r²SCAN+rVV10 predicts that Pm-3m YZn(110) on C2/m Y2Si2O7(110) (remark: this method failed a lab check: work of separation) has an interfacial work of separation of 1.31 J/m^2.